orthorhombic Na<sub>2</sub>HBO<sub>2</sub> (Cmcm) by DFT-HSE06 → calculated E<sub>gap</sub> 6.18 eV
tetragonal Sc<sub>4</sub>PdZn<sub>3</sub> (P4/mmm) by DFT-r2SCAN → per-atom electron population of the occupied Sc(3d) states 2.0, Sc 3d-band center vs. E<sub>F</sub> (occupied states) -1.75 eV, per-atom electron population of the occupied Pd(4d) states 9.3, Pd 4d-band center vs. E<sub>F</sub> (occupied states) -3.68 eV, per-atom electron population of the occupied Zn(3d) states 9.9, Zn 3d-band center vs. E<sub>F</sub> (occupied states) -7.25 eV
trigonal ScGaTeO<sub>6</sub> (P-31c) by DFT-HSE06 → calculated E<sub>gap</sub> 5.26 eV
tetragonal KCdP (P4/nmm) by r2SCAN+rVV10 shifted to the HSE06 gap → static refractive index n(0) 2.80, optical permittivity ε<sub>opt</sub> 7.82, refractive index at 589 nm 3.20, optical anisotropy Δn in the long-wavelength limit 0.167, Δn(589 nm) 0.086, direct optical absorption onset E<sub>onset</sub> at 1 μm⁻¹ 1.40 eV
tetragonal Cu<sub>5</sub>Au (P4/mmm) by DFT-r2SCAN → 450 nm reflectance 59 %, 550 nm reflectance 66 %, 633 nm reflectance 70 %, 650 nm reflectance 72 %
tetragonal Pd<sub>4</sub>PtAu<sub>3</sub> (I4/mmm) by DFT-r2SCAN → absorptive part of the interband relative permittivity at 0.5 eV 72, absorptive part of the interband relative permittivity at 0.75 eV 53, absorptive part of the interband relative permittivity at 1 eV 39, absorptive part of the interband relative permittivity at 1.25 eV 31, absorptive part of the interband relative permittivity at 1.5 eV 25, absorptive part of the interband relative permittivity at 2 eV 17
hexagonal BaAu<sub>4</sub>Sn<sub>6</sub> (P-6m2) by DFT-r2SCAN → width of the hyperbolic region 0.00 eV, mean imaginary part of the interband dielectric function from 800 to 2500 nm 79
orthorhombic LaRhAg (Pmma) by DFT-r2SCAN → density of states at the Fermi energy 0.56 per eV per atom
tetragonal ordered Ba<sub>0.8</sub>Sr<sub>0.2</sub>Au (P4/mmm) by DFT-r2SCAN → L* 68, a* -4, CIE 1976 b* coordinate 22, C* value in CIELAB color space 22
rhombohedral NdPaO<sub>4</sub> (R-3m) by DFT-r2SCAN → energy spacing of the two uppermost valence bands 0.11 eV
monoclinic Li<sub>3</sub>HfV<sub>2</sub>S<sub>6</sub> (C2/m) by DFT-r2SCAN → absolute value of the spin moment μ<sub>S</sub> at the V site (SOC included) 2.00 μB
CoInGaO4 (Imma) by DFT-HSE06 → largest magnitude of the magnetisation integrated over one Co-centred atomic sphere 2.64 μB
orthorhombic SnP<sub>2</sub>O<sub>6</sub> (Pbca) by r2SCAN with spin–orbit coupling → hole-band spin splitting 0.00 meV, linear spin-splitting coefficient for holes 0.00 eV Å, conduction-band spin splitting Δ<sub>c</sub> 0.00 meV, conduction band spin splitting parameter α<sub>c</sub> 0.00 eV Å
rhombohedral HgGa<sub>4</sub>Sb<sub>4</sub>Te (R3m) by r2SCAN+rVV10 → m<sub>e</sub>* (∥ ab) 0.023 m_e, electron effective mass along [001] 0.032 m_e
orthorhombic Mg<sub>6</sub>Ga<sub>5</sub>Al (Immm) by DFT-r2SCAN → width of the hyperbolic region 0.00 eV, mean imaginary part of the interband dielectric function from 800 to 2500 nm 37
RbPbCo2Br8 (R-3) by DFT-HSE06 → largest magnitude of the magnetisation integrated over one Co-centred atomic sphere 2.60 μB, largest magnitude of the magnetisation integrated over one Pb-centred atomic sphere 0.12 μB, largest magnitude of the magnetisation integrated over one Br-centred atomic sphere 0.11 μB